Computed values

With HSE06 on r²SCAN geometries, we obtain for P on C's site at the threading edge (a-type) dislocation in SiC (P63mc) (4H polytype, Burgers vector 1/3⟨11-20⟩, line along [0001], glide plane (1-100), lowest core structure found, one defect per 10.1 Å of line) (remark: the same calculation in r2SCAN missed its lab check in Si; may not be converged with the cell's size; a better reconstructed core would probably bind less) a defect–dislocation binding energy at E_F = E_V + 0.97 eV, positive for attraction of 3.82 eV and a defect–dislocation binding energy at E_F = E_V + 1.89 eV, positive for attraction of 4.30 eV.
With r2SCAN meta-GGA, we obtain for interstitial Mo at the Frank partial of vacancy type in Si (Fd-3m) (Burgers vector 1/3⟨111⟩, line along ⟨110⟩, fault plane (111), core structure: 5/7 ring, with every atom fourfold, one defect per 15.4 Å of line) (remark: this method missed its lab check) a defect–dislocation binding energy at E_F = E_V + 0.15 eV, positive for attraction of 1.15 eV and a defect–dislocation binding energy at E_F = E_V + 0.54 eV, positive for attraction of 1.13 eV.